Calculated properties

At the r2SCAN+rVV10 level, 3R-stacked bilayer WSe2 (AbA BcB) (anion sites in capitals, lowest plane first, at a biaxial strain of +2%) (remark: not checked against measurements) shows a net number of electrons transferred per unit area from the lower layer to the upper layer of 1.66 ×10¹² cm⁻².